{"compound": "film of LiF(100) on Si(110), coincidence cell 4", "method": "r2SCAN+rVV10", "interface separation energy [J/m2]": 0.225, "shortest interfacial contact distance [Å]": 1.72, "interface dipole Δ [eV]": -1.87}
{"compound": "film of PdGe(101) on Cu(100), coincidence cell 2", "method": "r2SCAN+rVV10", "interface separation energy [J/m2]": 2.75, "shortest interfacial contact distance [Å]": 2.39, "contact potential difference (CPD) [eV]": 0.123}
{"compound": "film of Pd4S(001) on RbHgF3(100)", "method": "r2SCAN+rVV10", "remark": "this method failed a lab check: work of separation", "interface separation energy [J/m2]": 1.76}
{"compound": "film of SrPd2(110) on TaC(100)", "method": "r2SCAN+rVV10", "interface separation energy [J/m2]": 2.29, "shortest interfacial contact distance [Å]": 2.07, "contact potential difference (CPD) [eV]": 0.160}